Calculated properties

Q: What does DFT (PBEsol) give for Na4SiCN4 [C2/m]?
A: The θD from elastic constants is 400.6 K.

Task: estimate the hybrid DFT (HSE06) result for LaTe2 [C2/m] (+1.5% uniaxial strain along [100], other dimensions held).
Answer: calculated min. direct gap 1.507 eV

Q: What does hybrid DFT (HSE06) give for Zn2Y2Cu2As3P [Cm]?
A: The calculated bandgap is 0.53 eV.

Q: What does DFT (PBEsol) give for Ta5In3 [Cmmm]?
A: The lowest zone-center optical phonon frequency (negative if imaginary) is 84.29 cm-1.

Task: estimate the hybrid DFT (HSE06) result for Cs3RbNa2P2 [P3m1] (remark: doubtful: it relaxed to a cell whose proportions differ from the given one's by over 8%).
Answer: maximum zone-centre phonon frequency ω_max of the modelled cell 183.4 cm-1

Q: What does HISS give for Ni3Co4Ge2 [P-3m1]?
A: The calculated bandgap is 0.00 eV.

Task: estimate the DFT (LDA) result for Be3HgTe4 [P-43m] (under biaxial strain of +3% in the (110) plane) (remark: doubtful).
Answer: static εr 11.7

Q: What does DFT (LDA) give for Ca3MgF8 [Immm]?
A: The calculated min. direct gap is 6.550 eV.

Task: estimate the SevenNet-l3i5 (machine-learned potential) result for Cs2Na3AgF6 [C2].
Answer: mean atomic volume 18.8 Å^3/atom

Task: estimate the PET-OMat-S (machine-learned potential) result for Mn4Al3GaGe4 [I4mm].
Answer: enthalpy of formation -0.20 eV per atom

Task: estimate the DFT (PBEsol) result for wurtzite-derived Mg2SbN3.
Answer: lowest zone-center optical phonon frequency (negative if imaginary) 132.8 cm-1, average lattice thermal conductivity at 300 K 35.55 W/m-K and average lattice thermal conductivity of the isotopically pure crystal at 300 K 36.82 W/m-K

Q: What does PET-OMAD-S (machine-learned potential) give for Cs4IF3 [Pm-3m]?
A: The mean atomic volume is 38.0 Å^3/atom.

Task: estimate the HSEsol result for LiBaSrCuO4 [Pmmm].
Answer: calculated bandgap 1.99 eV

Task: estimate the DFT (PBEsol) result for LiRhS2 [P-3m1] (applied [0001]–[1-100] shear of +3%).
Answer: E_strain 1.376 meV per atom and τ_shear 0.952 GPa

Task: estimate the DFT (r2SCAN) result for Ge4Te7Se [P3m1].
Answer: density of states N(E) averaged over approximately EF ± 0.4 eV 0.537 states/eV per atom and maximum zone-centre phonon frequency ω_max of the modelled cell 173.4 cm-1

Q: What does DFT (r2SCAN) give for MgCd3Te4 [P3m1] (-1% uniaxial strain parallel to [1-100])?
A: The calculated bandgap is 1.48 eV.